amorphous InGaZnO4, O atom (bonded to 2 In and 1 Ga; 3.93 Å from the defect) at an O vacancy (charge +2; the missing O was bonded to 1 Ga and 2 Zn; nearest metals Zn at 1.9 Å, Ga at 2.1 Å, Zn at 2.6 Å, Zn at 2.8 Å and Zn at 3.3 Å) / HSE06 on r2SCAN geometries (remark: such values missed their lab check; a learned potential made the glass) / ¹⁷O NMR quadrupolar coupling parameter C_Q: 5.67 MHz